Zn₂GeSe₄ (#121) was studied in DFT-r2SCAN, where its bulk modulus equals 41 GPa. Within DFT-r2SCAN, Ni₃Si₄ (#12) is found to have a shear modulus of 82 GPa and a Young's modulus of 213 GPa.